Computed values

rigid-ion Morse (force field) gives the (100) surface of ZrO2 (Pca21) (7.9 Å film) (remark: doubtful: the cells may differ in a second way, such as a distortion that only some of them made, so their differences needn't come from the stated change) a surface energy of 2.10 J/m2. In experiments on ZrO2 (monoclinic, P21/c), the mean surface energy is 2.9 J/m² (surface enthalpy, hydrated surface, averaged over facets, calorimetry on nanoparticles).
PBE predicts that zinc metastannate (C2/m, no. 12) (remark: doubtful) has a static permittivity of 14.4.